| Formula | System | Theory | Remark | Quadrupole coupling C_Q of ¹⁷O [MHz] | Field-gradient asymmetry η |
|---|---|---|---|---|---|
| low-density a-InGaZnO<sub>4</sub> (ρ = 5.53 g/cm³) | O atom (bonded to 1 In, 1 Ga and 1 Zn at 1.83 to 2.06 Å), pristine, quenched model 3 | DFT-r2SCAN | such values missed their lab check; a learned potential made the glass | 5.47 | 0.54 |